Simulation summary

According to PBE, LiTlTe$_2$ (I$\bar{4}$2d) has a density of 5.49 g cm⁻³, a decomposition energy (negative if stable) of 64 meV/atom and a cohesive energy per atom of 2.56 eV atom⁻¹. According to r2SCAN, Cu3Mg2GaO8 (R-3m) has an average volume per atom of 10.2 Å^3/atom.